Simulation summary

At the r2SCAN level, a neutral Si-on-Mg antisite in MgSiO3 [R3c] (40-atom cell, from the pure elements) shows a formation energy E$_f$ of 6.6 eV.

According to rev-vdW-DF2, a 2D form of 3R-tungsten disulfide [R3m, #160] (2-layer stack) has a hole effective mass m$_h$* harmonically averaged over directions of 1.037 m_0.